DFT results

We ran GGA-PBEsol on a (100) thin film of Ga3Ta (around 10 angstroms thick, outermost gallium swapped out for aluminum) and found that its electronic DOS in a window of about ±0.2 eV centered on the Fermi energy is 0.407 states/eV per atom. When In-site Al (Al_In) in InSc3N4 [P2/c, No. 13] (on 1 of 4 sublattice sites) is calculated with HSEsol, the theoretical largest energy gap near the Fermi level is 1.931 eV and the theoretical energy gap between occupied and unoccupied states is 1.931 eV. We ran GGA-PBE on NbBiCs4Br4Cl8 [C2/m, No. 12] and found that its average nearest-neighbor distance for bromine atoms is 2.722 Å and its average nearest-neighbor distance for chlorine atoms is 2.556 Å. We ran GGA-PBE on the (10-10) surface of RuIr [P-3m1] (9.4 Å film) (remark: doubtful: it includes the strain energy of another functional's geometry) and found that its surface energy γ is 2.77 J/m2. We ran HSE on the (110) surface of MgO [Fm-3m] (7.5 Å film) and found that its valence band maximum below the vacuum level is 5.49 eV. When MgO (Fm-3m) is measured, the ionisation energy is 6.7 eV (MIES). When NiW4 [Fmmm, No. 69] is calculated with PET-OMat-S (machine-learned potential), the volume per atom is 15.1 Å³/atom. We ran r²SCAN on the (001) surface of C49 TiSi2 [Cmcm] (8.9 Å film) and found that its vacuum work function is 4.57 eV. Experiment gives TiSi2 (Fddd) a work function of 3.95 eV. We ran SevenNet-l3i5 (machine-learned potential) on a neutral N-site vacancy (V_N) (site 3 of 4) in AlSc7N8 [C2/m, No. 12] (supercell size: 32 atoms, reference: pure elements) and found that its defect formation enthalpy ΔHf is 3.46 eV. We ran GGA-PBEsol on Ga4PAs2Sb [Cm] and found that its lattice parameter a is 13.41 Å, its b-axis length is 4.045 Å, its c-axis lattice parameter is 7.007 Å, its mass per unit volume is 5.162 g/cm3, its avg. NN distance rNN is 2.424 Å and its β (conventional cell) is 100.0 degrees. We ran GGA-PBEsol on Al5P2As3 [R3m, No. 160] and found that its lattice parameter a is 3.954 Å and its c-axis lattice parameter is 48.42 Å. We ran rev-vdW-DF2 on a neutral Ge vacancy in GeSb2Se2Te2 [R3m] (28-atom cell) (remark: doubtful) and found that its net spin magnetic moment per cell is 0.287 μ_B and its maximum spin magnetic moment on a single atom is 0.032 μ_B. When the (1 1 0) surface plane of FeRu [Pm-3m, No. 221] (6.3 Å slab) is calculated with GGA-PBE, the electronic DOS in a window of about ±0.2 eV centered on the Fermi energy is 1.405 states/eV per atom, the electron spin polarization in an energy window around EF is 8.59 % and the maximum spin magnetic moment on a single atom is 2.848 μ_B.